Computed values

MgSc3Zn, (010) film, about 10 Å thick ({001} on the underlying tetragonal axes) by HSE06 -> work function φ 3.3 eV
Pt$_5$S$_2$Se$_6$Te$_2$ (space group Cm), V$_{\mathrm{Pt}}^{0}$ (next to 4 Se and 2 Te), 30 atoms per supercell by LDA -> near-Fermi-level density of states (DOS, window half-width ≈ 0.4 eV) 0.346 states/eV per atom
RbMnVBr6 (space group P312), neutral Br vacancy, 27-atom cell by LDA -> near-Fermi-level density of states (DOS, window half-width ≈ 0.4 eV) 0.465 states/eV per atom, spin polarization ratio near the Fermi energy 99.93 %, total spin magnetic moment of the cell 22 μB, largest atomic spin magnetic moment 4.564 μB
HfB$_2$ (space group P$\bar{3}$m1) by r²SCAN -> near-Fermi-level density of states (DOS, window half-width ≈ 0.4 eV) 0.086 states/eV per atom
ilmenite-type ZnTiO$_3$ (10$\bar{1}$1) surface, slab thickness = 16.7 Å by HISS -> computed minimum vertical band gap 5.460 eV [measured: bulk ZnTiO3 (R-3): band gap 3.1 eV]
MgZn$_4$S$_4$Te (space group R3m), Sb$_{\mathrm{S}}$ (site 3 of 4), 1 in every 16 substituted by PBE0 -> computed highest occupied to lowest unoccupied eigenvalue gap 0.000 eV
Y$_3$Pd$_3$Zn$_2$Cd (space group Amm2) by r²SCAN -> V/N 20 Å³ per atom
Pd$_3$Ag$_2$Sn (001) surface (space group P2/m), slab thickness = 20.8 Å by PBEsol -> near-Fermi-level density of states (DOS, window half-width ≈ 0.2 eV) 0.336 states/eV per atom
Ti$_3$InAl$_2$ (space group P4/mmm), Ti-site vanadium (next to 8 Al and 4 Ti), 1 in every 12 substituted by r²SCAN -> lattice parameter a 2.872 Å, cell parameter along the c axis 12.23 Å, average nearest-neighbor distance at the 12-coordinate dopant site 2.810 Å, lattice volume change on a per-atom basis -1.058 %
Ti$_3$Pt$_4$Si$_4$ (space group C2/m), Pt$_{\mathrm{Ti}}^{0}$ (13-fold site), 33 atoms per supercell by r2SCAN+SOC -> near-Fermi-level density of states (DOS, window half-width ≈ 0.4 eV) 0.510 states/eV per atom
AuCu$_2$Ag$_4$In$_2$ (space group Cm) by LDA -> near-Fermi-level density of states (DOS, window half-width ≈ 0.4 eV) 0.275 states/eV per atom, excess enthalpy over a mechanical mixture of C2/m AuAg$_6$In$_2$ and C2/m AuCu$_6$In$_2$ 39.10 meV per atom
CdCN$_2$ (space group R$\bar{3}$m), Be$_{\mathrm{Cd}}$, 1 in every 13 substituted by optB86b-vdW -> computed max. energy gap near E$_F$ 2.352 eV, computed highest occupied to lowest unoccupied eigenvalue gap 2.352 eV